DFT results

At the r2SCAN+rVV10 level, a film of cubic NaF (100) on cubic BaSe (100) shows a work of separation of 0.340 J/m², a shortest distance across of 2.83 Å and an interface dipole of -0.668 eV.
According to r2SCAN+rVV10, Fm-3m HfN(100) on F-43m BeS(100) has a shortest distance across of 1.67 Å and an interface dipole of -1.25 eV.
According to r2SCAN+rVV10, a film of hcp Os (0001) on α-Mg$_3$Sb$_2$ (0001) has a shortest distance across of 2.78 Å and an interface dipole of 2.78 eV.
According to r2SCAN, Y3CuGeS7 (P63) has a volume of 20.5 Å³/atom.
At the r2SCAN+rVV10 level, a film of cubic LiBr (100) on rhombohedral BaTiO$_3$ (11$\bar{2}$0) shows a work of separation of 0.660 J/m², a shortest distance across of 1.92 Å and an interface dipole of 1.18 eV.
At the r2SCAN+rVV10 level, the Ta-terminated TaN (0001) (tungsten carbide type)–Mo (110) interface shows a work of separation of 6.42 J/m², a work of adhesion (at most twice the metal's surface energy) of 6.42 J/m², a contact angle of 25.1 degrees and a spacing of 2.38 Å.
According to r2SCAN+rVV10, a film of corundum-type Mg$_4$Nb$_2$O$_9$ (0001) on hexagonal BN (0001) has a work of separation of 0.541 J/m², a shortest distance across of 2.43 Å and an interface dipole of 0.528 eV.
According to r2SCAN+rVV10, monolayer ZrS$_3$ on a TaS$_2$ electrode has a unrelaxed work of separation of 0.280 J/m², a spacing of 3.30 Å, a work function of the contact of 6.11 eV and a change of vacuum level on adding the sheet of -0.152 eV.
At the r2SCAN+rVV10 with HSE06 band edges level, monoclinic PbTi$_3$O$_7$ (001) with a rhombohedral CdCl$_2$ (0001) overlayer shows a valence offset (film less substrate) of -2.26 eV and a conduction offset (film less substrate) of -0.687 eV.
At the r2SCAN+rVV10 level, a film of hexagonal MnAs (10$\bar{1}$0) on cubic GaP (110) (remark: this method failed a lab check: work of separation) shows a work of separation of 1.56 J/m².
According to r2SCAN, Sc$_6$Tl$_2$O (Fm$\bar{3}$m) has a magnetic moment of 0.44 μB/atom.
At the r2SCAN+rVV10 with HSE06 band edges level, α-Ga (111)/rock-salt MgO (100) (remark: this method failed a lab check: a barrier's change between two metals on one substrate) shows an electron barrier of 3.10 eV and a hole barrier of 3.59 eV.
According to G0W0@r2SCAN (with r2SCAN's spin-orbit coupling added), BeZnGe2As4 (I-4) has a theoretical least direct gap by G0W0 with spin-orbit coupling of 1.60 eV and a theoretical excess of the least direct gap over the band gap by G0W0 with spin-orbit coupling of 0.24 eV.
According to r2SCAN+rVV10 with HSE06 band edges, orthorhombic YFeO$_3$ (100) with a cubic GaP (110) overlayer has a valence offset (film less substrate) of 2.46 eV and a conduction offset (film less substrate) of 1.05 eV.
At the an estimate of the branch point (r2SCAN) level, Cd$_3$GeO$_5$ (P4/nmm) shows a height of the branch point above the valence-band top of 2.21 eV.
According to r2SCAN+rVV10, NiAl(110) on BaO-ended BaZrO3(001) (cubic perovskite structure) has a spacing of 2.72 Å.